With GGA-PBEsol, we obtain for a $\mathrm{Ge_{Al}}$ center (next to 8 Al and 4 Mg) in MgAl$_{2}$ [Fddd, #70] (1 of 16 replaced) a substitution energy of -0.02 eV.
Calculations on a $\mathrm{Ba_{Cs}}$ center in Cs$_{2}$PdH$_{2}$ [I4/mmm, #139] (1 of 10 replaced) with optB88-vdW (remark: doubtful: it includes the strain energy of another functional's geometry) yield a substitution energy of -0.30 eV.